| Crystal | Symmetry | System | Functional | Remark | Result |
|---|---|---|---|---|---|
| CaO | Fm-3m | in tension along [110], other stresses relaxed | r2SCAN meta-GGA | past the first instability in r2SCAN | true stress in tension at 32.5% strain 25.1 GPa; true stress in tension at 35% strain 24.8 GPa; true stress in tension at 37.5% strain 24.3 GPa |
| 2H-AlN | - | Hf_Al–Hf_Al, charge +1, spin 1/2, about Cs symmetry, nucleus: Hf with 4 N at 2.03 to 2.08 Å, part of the defect and with the most spin, mean of 2 alike | PBEsol on HSE06 geometries | - | N↑ − N↓ in the atom's Voronoi cell 0.256 electrons |
| initially bare Al(111), then modified (added Cl: 14.5 per nm²) | - | recoil ejection of AlCl from the surface, kick along the outward normal to the group fragment of 1 Al and 1 Cl as a whole with ligands that it shared with its neighbours, which has 8 Al-Al and 1 Cl-Al bonds to the surface and whose Al lies 5.68 Å below the highest atom, 0.83 nm² cell at 0 K, one trajectory after a recoil of 11.31 eV, the departing fragment being the kicked atoms with any ligands that hung on them, less any that have broken away | r²SCAN molecular dynamics | - | force pulling the departing fragment back at t = 114.27 fs 1.34 eV/Å; force pulling the departing fragment back at t = 183.5 fs -0.46 eV/Å; force pulling the departing fragment back at t = 231.84 fs -0.52 eV/Å; force pulling the departing fragment back at t = 266.79 fs 0.33 eV/Å; force pulling the departing fragment back at t = 305.74 fs 0.82 eV/Å; force pulling the departing fragment back at t = 344.7 fs -1.19 eV/Å |
| monoclinic (P21/c) ZrO2 with Y on 3.12% and Gd on 3.12% of cation sites and compensating vacancies on 1.56% of O sites | - | σ = 0, single SQS configuration, Zr30YGdO63 | r²SCAN+rVV10 | not checked against measurements | bulk modulus (Voigt–Reuss–Hill average) 178 GPa; VRH shear modulus 87 GPa |